First-principles data

Formula & Case & Theory & Remark & Core-level C 1s binding-energy shift (relative to C bonded to 3 H and Al in gaseous AlMeCl2) [eV] \\
\hline
(101)-oriented α-cristobalite SiO2 with surface concentrations of 2.4 × 10¹⁴ OSi(CH3)3/cm² and 2.4 × 10¹⁴ OH/cm² & C atom (bonded to 3 H and Al) of intact adsorbed AlMeCl2, 0.61 nm⁻² coverage & HSE06 ΔSCF on r2SCAN+rVV10 geometries & not checked against measurements; one of several forms of this termination & -2.06 \\